| Crystal | Symmetry | Theory | Result |
|---|---|---|---|
| orthorhombic Hf₆CoN₄ | No. 63 | r²SCAN | mean Bader effective charge QB of Co -2.18 e; mean Bader effective charge QB of Hf 1.69 e; mean Bader effective charge QB of N -1.99 e |
| tetragonal Ni₆CoFe | No. 123 | r²SCAN | unscreened free-carrier plasma energy ħω_p 6.62 eV; minimum unscreened plasma energy over polarizations 6.56 eV; lowest plasmon energy 11.56 eV; quasi-static Q_LSPR (−ε1/ε2) at 633 nm 0.48; solar absorptivity of the opaque material 29 %; visible light transmittance of a 10 nm film 17 % |
| Ca2GaNbO6 | C2/m | r²SCAN | mean atomic volume 12 Å^3/atom |
| hexagonal PtRuMg₄Ge₂ | No. 187 | r²SCAN | ε2^inter(0.5 eV) 9.0; ε2^inter(0.75 eV) 12; ε2^inter(1 eV) 26; ε2^inter(1.25 eV) 28; ε2^inter(1.5 eV) 13; ε2^inter(2 eV) 15 |
| Na2Ca2WO6 | C2/m | r²SCAN shifted to the HSE06 gap | refractive index at 589 nm approximately along c* 1.84; refractive index for 589 nm light polarised at an angle of 8° to the a-axis 1.91; refractive index along the b axis at 589 nm 1.94 |
| orthorhombic AuCu₂Mg | No. 59 | r²SCAN | optical reflectivity R at 450 nm 61 %; optical reflectivity R at 550 nm 76 %; optical reflectivity R at 633 nm 80 %; optical reflectivity R at 650 nm 80 % |
| Sr2Ag5Al5 | Amm2 | r²SCAN | g(EF) 0.30 per eV per atom |
| Ta3B2As | P63/mmc | r²SCAN | optical reflectivity R at 450 nm 49 %; optical reflectivity R at 550 nm 49 %; optical reflectivity R at 633 nm 52 %; optical reflectivity R at 650 nm 52 % |